formula, system, theory, remark, energy of segregation from the same kind of site in bulk RuAl to the most stable site (negative if bound) [eV]
"Σ3 (112) symmetric tilt grain boundary about the [1-10] axis in CsCl-type RuAl, with Ru substituting for Al", 1.15 solute atoms/nm², r2SCAN meta-GGA, not checked against measurements, -0.98